First-principles data

Compound & Symmetry & Theory & Total magnetic moment per atom [μB/atom] \\
\hline
NbFe₄Au & F4̄3m, no. 216 & r²SCAN+rVV10 & 1.4 \\
Zr₃GeO₈ & I4̄2m, no. 121 & r²SCAN & 0.0 \\
zircon (ZrSiO₄) & - & r²SCAN & 0.0 \\
orthorhombic perovskite gadolinium orthogallate & - & r²SCAN & 0.0 \\
MAX-phase niobium gallium carbide & - & r²SCAN & 0.0 \\
Zr2B & R-3m & r²SCAN & 0.0 \\
BiCuOTe & P4/nmm & GGA-PBEsol & 0.0 \\
Cd4OS3 & I-42m & r²SCAN & 0.0 \\